1. monoclinic (P21/c) ZrO2 with N on 1.56% of the anion sites and H on 1.56% of the anion sites, stress-free, Zr32O62NH cell: r2SCAN+rVV10 CN_eff(Zr) 6.7, average first-shell bond length of Zr 2.142 angstrom, CN_eff(O) 3.4, average first-shell bond length of O 2.143 angstrom, CN_eff(H) 2.9, average first-shell bond length of H 2.150 angstrom
2. antipolar Pbca phase of ZrO₂, clamped to the polar phase's (101) plane at -2% biaxial strain, in its own lowest orientation: r2SCAN+rVV10 CN_eff(Zr) 6.8, average first-shell bond length of Zr 2.137 angstrom, CN_eff(O) 3.4, average first-shell bond length of O 2.135 angstrom